| Compound | Space group | Method | Result |
|---|---|---|---|
| HgCu2K2Br6 | C2/m | r²SCAN+rVV10 | electric field gradient V_zz at Hg 17.3 ×10²¹ V/m²; quadrupole asymmetry parameter for mercury 0.15; absolute value of the nuclear quadrupole coupling constant of mercury 162 MHz; highest ν_NQR(Hg) 81.1 MHz |
| ScIr4Sn6 | I-42m | r2SCAN meta-GGA | electric field gradient V_zz at Ir -4.38 ×10²¹ V/m²; quadrupole asymmetry parameter for iridium 0.74 |
| OsAgLi2Cl8 | P-1 | r²SCAN+rVV10 | electric field gradient V_zz at Ag -5.87 ×10²¹ V/m²; quadrupole asymmetry parameter for silver 0.52 |
| La2AuZn | Pmma | r2SCAN meta-GGA | electric field gradient V_zz at Au -4.60 ×10²¹ V/m²; quadrupole asymmetry parameter for gold 0.33; absolute value of the nuclear quadrupole coupling constant of gold 60.9 MHz; highest ν_NQR(Au) 31.0 MHz |
| Zn2AuAgBa | Imm2 | r2SCAN meta-GGA | electric field gradient V_zz at Au -16.1 ×10²¹ V/m²; quadrupole asymmetry parameter for gold 0.05; absolute value of the nuclear quadrupole coupling constant of gold 214 MHz; highest ν_NQR(Au) 107 MHz |
| Yb3CsSe4 | P6_3/mmc | r²SCAN+rVV10 | electric field gradient V_zz at Cs -16.7 ×10²¹ V/m²; quadrupole asymmetry parameter for cesium 0.00; absolute value of the nuclear quadrupole coupling constant of cesium 1.38 MHz; highest ν_NQR(Cs) 0.296 MHz |
| CuPtRh2 | R3m | r2SCAN meta-GGA | electric field gradient V_zz at Pt 0.81 ×10²¹ V/m²; quadrupole asymmetry parameter for platinum 0.00 |
| Pt2RhCo | P4mm | r2SCAN meta-GGA | electric field gradient V_zz at Rh 0.17 ×10²¹ V/m² |
| Zn9Pt2Ba3 | Immm | r2SCAN meta-GGA | electric field gradient V_zz at Pt 24.5 ×10²¹ V/m²; quadrupole asymmetry parameter for platinum 0.04 |
| Au2PdMg2 | C2/m | r2SCAN meta-GGA | electric field gradient V_zz at Au -5.32 ×10²¹ V/m²; quadrupole asymmetry parameter for gold 0.05; absolute value of the nuclear quadrupole coupling constant of gold 70.4 MHz; highest ν_NQR(Au) 35.2 MHz |
| CuPtZr4 | P4/mmm | r2SCAN meta-GGA | electric field gradient V_zz at Pt -20.1 ×10²¹ V/m²; quadrupole asymmetry parameter for platinum 0.00 |
| Ag2PtPd2 | R-3m | r2SCAN meta-GGA | electric field gradient V_zz at Pt -2.78 ×10²¹ V/m²; quadrupole asymmetry parameter for platinum 0.00 |
| AuZrHf2N | P4/mmm | r2SCAN meta-GGA | electric field gradient V_zz at Au 3.62 ×10²¹ V/m²; quadrupole asymmetry parameter for gold 0.00; absolute value of the nuclear quadrupole coupling constant of gold 47.8 MHz; highest ν_NQR(Au) 23.9 MHz |
| Pd9FeNb2 | P4/mmm | r2SCAN meta-GGA | electric field gradient V_zz at Nb 0.78 ×10²¹ V/m²; quadrupole asymmetry parameter for niobium 0.66; absolute value of the nuclear quadrupole coupling constant of niobium 6.06 MHz; highest ν_NQR(Nb) 0.973 MHz; electric field gradient V_zz at Fe 13.2 ×10²¹ V/m²; quadrupole asymmetry parameter for iron 0.08 |
| Cu3Pt2Ca | P6/mmm | r2SCAN meta-GGA | electric field gradient V_zz at Pt -9.27 ×10²¹ V/m²; quadrupole asymmetry parameter for platinum 0.00 |
| GaIn2Au6 | P-3m1 | r2SCAN meta-GGA | electric field gradient V_zz at Au 27.2 ×10²¹ V/m²; quadrupole asymmetry parameter for gold 0.59; absolute value of the nuclear quadrupole coupling constant of gold 360 MHz; highest ν_NQR(Au) 190 MHz |
| ZnAuZr | Immm | r2SCAN meta-GGA | electric field gradient V_zz at Zr -0.61 ×10²¹ V/m²; quadrupole asymmetry parameter for zirconium 0.66; absolute value of the nuclear quadrupole coupling constant of zirconium 2.61 MHz; highest ν_NQR(Zr) 0.732 MHz; electric field gradient V_zz at Au 27.1 ×10²¹ V/m²; quadrupole asymmetry parameter for gold 0.01 |
| BaAuBi | I41md | r²SCAN+rVV10 | electric field gradient V_zz at Au 38.8 ×10²¹ V/m²; quadrupole asymmetry parameter for gold 0.00 |
| PdAu2Bi4 | C2/m | r²SCAN+rVV10 | electric field gradient V_zz at Au 4.85 ×10²¹ V/m²; quadrupole asymmetry parameter for gold 1 |
| Sn3PtY3 | C2/m | r2SCAN meta-GGA | electric field gradient V_zz at Pt 11.8 ×10²¹ V/m²; quadrupole asymmetry parameter for platinum 0.83 |
| NaAuS2O8 | P2_1/c | r2SCAN meta-GGA | electric field gradient V_zz at Au -8.72 ×10²¹ V/m²; quadrupole asymmetry parameter for gold 0.61 |
| IrNiLa | Imma | r2SCAN meta-GGA | electric field gradient V_zz at Ir -29.5 ×10²¹ V/m²; quadrupole asymmetry parameter for iridium 0.29; absolute value of the nuclear quadrupole coupling constant of iridium 583 MHz; highest ν_NQR(Ir) 295 MHz |
| IrCa4Sr | Immm | r2SCAN meta-GGA | electric field gradient V_zz at Ir -23.1 ×10²¹ V/m²; quadrupole asymmetry parameter for iridium 0.41 |
| IrGaLi4O6 | C2 | r2SCAN meta-GGA | electric field gradient V_zz at Ir 18.9 ×10²¹ V/m²; quadrupole asymmetry parameter for iridium 0.07 |
| HgSiPH | P3m1 | r²SCAN+rVV10 | electric field gradient V_zz at Hg 5.53 ×10²¹ V/m²; quadrupole asymmetry parameter for mercury 0.00; absolute value of the nuclear quadrupole coupling constant of mercury 51.7 MHz; highest ν_NQR(Hg) 25.9 MHz |
| OsLaN3 | P2_1/c | r2SCAN meta-GGA | electric field gradient V_zz at Os 27.0 ×10²¹ V/m²; quadrupole asymmetry parameter for osmium 0.34 |
| Al2CuPtY | I4mm | r2SCAN meta-GGA | electric field gradient V_zz at Pt -5.92 ×10²¹ V/m²; quadrupole asymmetry parameter for platinum 0.00 |
| Ti3Ir2Pt | P4/mmm | r2SCAN meta-GGA | electric field gradient V_zz at Ir 10.1 ×10²¹ V/m²; quadrupole asymmetry parameter for iridium 0.00; absolute value of the nuclear quadrupole coupling constant of iridium 199 MHz; highest ν_NQR(Ir) 99.5 MHz |
| Pt2Pd3Ca8 | Cmmm | r2SCAN meta-GGA | electric field gradient V_zz at Pt -2.96 ×10²¹ V/m²; quadrupole asymmetry parameter for platinum 0.07 |
| InIr2Y2 | Immm | r2SCAN meta-GGA | electric field gradient V_zz at Ir -23.1 ×10²¹ V/m²; quadrupole asymmetry parameter for iridium 0.83; absolute value of the nuclear quadrupole coupling constant of iridium 456 MHz; highest ν_NQR(Ir) 253 MHz |
| Zn2IrCa3 | Pnma | r2SCAN meta-GGA | electric field gradient V_zz at Ir 12.5 ×10²¹ V/m²; quadrupole asymmetry parameter for iridium 0.50; absolute value of the nuclear quadrupole coupling constant of iridium 247 MHz; highest ν_NQR(Ir) 129 MHz |
| HgNa6O4 | P6_3mc | r2SCAN meta-GGA | electric field gradient V_zz at Hg -11.1 ×10²¹ V/m²; quadrupole asymmetry parameter for mercury 0.00; absolute value of the nuclear quadrupole coupling constant of mercury 104 MHz; highest ν_NQR(Hg) 52.2 MHz |